Simulation summary

Task: estimate the r2SCAN+rVV10 result for ScSbS3 (Pnma).
Answer: shear modulus G 16 GPa and Young's modulus (Y) 36 GPa

Task: estimate the r²SCAN result for the HgGaAlSiAs4 (103) surface (I-4).
Answer: E_surf 0.66 J m-2